Calculated properties

| compound | space group | system | functional | remark | ΔE<sub>sub</sub> [eV] |
|---|---|---|---|---|---|
| Cd<sub>2</sub>Sn<sub>2</sub>AsP<sub>3</sub> | C2 | In at the Cd position, 1 out of 8 | r²SCAN | doubtful | 0.49 |
| Ba<sub>3</sub>N | P6<sub>3</sub>/mcm | Y at the Ba position, 1 out of 18 | PET-OMAD-S (machine-learned potential) | - | -0.60 |
| WSiC<sub>2</sub> | P6<sub>3</sub>mc | Cr at the W position, 1 out of 8 | GGA-PBE | - | -0.08 |
| Na<sub>3</sub>SbSeS<sub>3</sub> | R3m | Ti at the Sb position, 1 out of 4 | r²SCAN+rVV10 | doubtful: it includes the strain energy of another functional's geometry | -2.27 |
| HfS<sub>2</sub> | - | Br at the S position in a sheet, 1 out of 24 | LDA | doubtful: it includes the strain energy of another functional's geometry | -0.15 |
| Ba<sub>2</sub>IrO<sub>4</sub> | I4/mmm | P at the O position (next to 1 Ir), 1 out of 20 | SevenNet-0 (machine-learned potential) | - | 4.38 |
| SnSeO4 | Pnma | Fe substituting for Sn, 1 in 4 | BLYP | doubtful: it includes the strain energy of another functional's geometry | 1.01 |
| YAlO<sub>3</sub> | Imma | Hf at the Y position, 1 out of 8 | MACE-MPA-0 (machine-learned potential) | - | 1.19 |